Formula & Symmetry & Case & Theory & Result & experiment \\
\hline
GeSi$_{5}$C$_{6}$ & P3m1, trigonal & neutral vacancy on the C sublattice (V$_\text{C}$) (site 4 of 6), 48-atom cell, μ$_{i}$ = μ$_{i}$(pure element) & PET-OMAD-S (machine-learned potential) & defect formation energy 3.28 eV & - \\
PtPdSi2 & Pmc21 & - & r2SCAN & lattice constant a 3.533 Å; lattice constant b 6.046 Å; lattice constant c 5.600 Å; density 9.931 g/cm³; mean distance to the nearest neighbour 2.429 Å; shortest distance between two atoms 2.409 Å & - \\
stishovite (SiO$_{2}$) & P4$_{2}$/mnm, tetragonal & (110) facet, 12.0-Å-thick slab & HSE06 & ionization energy 9.29 eV & SiO2 (amorphous): ionisation energy 9.4 eV \\
SnO$_{2}$ & - & (110)-oriented film, approx. thickness 7 Å, Hf instead of the outermost Sn & PBEsol & electron affinity 4.44 eV & - \\
w-BN & P6$_{3}$mc, hexagonal & - & PBE & lattice constant a 2.555 Å; lattice constant c 4.225 Å & a = 2.55, c = 4.215 Å (wurtzite (B4), X-ray powder diffraction) \\
Na$_{2}$SrCdSb$_{2}$ & Pmc2$_{1}$, orthorhombic & neutral antisite Cd on the Sr sublattice (Cd$_\text{Sr}$), 24-atom cell, μ$_{i}$ = μ$_{i}$(pure element) & SevenNet-l3i5 (machine-learned potential) & defect formation energy 2.19 eV & - \\
Ta$_{2}$Si & I4/mcm, tetragonal & neutral vacancy on the Ta sublattice (V$_\text{Ta}$), supercell size: 24 atoms, chemical potential limit: Ta-rich & PBEsol & defect formation energy 3.21 eV & - \\
In5N2P3 & R3m & (11-20) surface, 5.8 Å film & r2SCAN & calculated smallest direct gap 0.841 eV & - \\